Calculations on the (110) face of tetragonal TeSe (P4/mmm, tetragonal) (film 8.6 angstroms in thickness) with PW91 yield a WF of 4.46 eV.